Calculated properties

HSE06 hybrid DFT predicts that Y3TaO7 (space group Cmcm) (remark: doubtful: it includes the strain energy of another functional's geometry) has an E_f of -3.6 eV atom⁻¹. r2SCAN meta-GGA predicts that In4Co (space group I4/m) (fixed Mg4Co cell) (remark: without LO-TO splitting) has a highest phonon wavenumber at q = 0 (without LO–TO splitting) of 207 cm^-1. DFT (PBEsol) predicts that Sr3BaS4 (space group Cmmm) has a directional harmonic mean hole mass ⟨1/mh*⟩⁻¹ of 0.507 m_e, a G_Hill of 31.88 GPa, an E_Hill of 79.19 GPa, a Poisson's ratio from the Hill-averaged bulk and shear moduli of 0.242 and a longitudinal sound speed in the polycrystalline material of 4.885 km/s. rVV10 predicts that Hf2ZrSSe5 (space group Cm) (+1% biaxial strain in the (001) plane) has an average volume per atom of 26 Å³ per atom. PET-OMat-S (machine-learned potential) gives Rb2SeBr4 (space group I4/mmm) an E_f of -1.2 eV atom⁻¹. MACE-MPA-0 (machine-learned potential) predicts that Ti4AlSiC2 (space group P-6m2) has a bulk modulus B of 151 GPa. r2SCAN meta-GGA gives Sc3CoAl3Si2 (space group P-62m) a DOS near EF (about ±0.2 eV) of 0.315 states/eV per atom. HSE06 hybrid DFT predicts that A15 V3Au has a DOS near EF (about ±0.4 eV) of 0.750 states/eV per atom.